Computed values

When orthorhombic TiV4Mo (Cmmm) is calculated with PBEsol, the calculated VBM–CBM gap is 0.00 eV.